Crystal; Case; Functional; Remark; Hf 4f7/2 binding energy shift relative to the substrate peak [eV]; Hf 4f7/2 XPS shift due to initial-state effects, measured from the substrate's own peak [eV]; ΔBE_final(Hf 4f7/2) vs. substrate peak [eV]
bare monoclinic HfO2(-111); "surface Hf atom (bonded to 6 O, and to N of the adsorbate; 1.1 Å below the adsorbate-free surface's top heavy atom; one of 2 alike) beside the adsorbed product of the step Hf(NMe2)3* → Hf(NMe2)2* + NMe2* (earlier: Hf(NMe2)4 dissociates at its bond to NMe2), coverage 0.76 per nm²"; r2SCAN ΔSCF on r2SCAN+rVV10 geometries; "its lab check passed, but had no case like this; the product may have lower forms; less sure for a transition metal in a compound"; -0.29; -0.28; -0.01